Computed values

DFT-PBEsol run on AlNi₃ in #221, site-exchange disorder, long-range order parameter 0.90, where 1 is ordered and 0 random, begun with parallel moments finished: minimum Al–Al nearest-neighbor distance = 2.60 Å, d_min(Al–Ni) = 2.37 Å, minimum Ni–Ni nearest-neighbor distance = 2.41 Å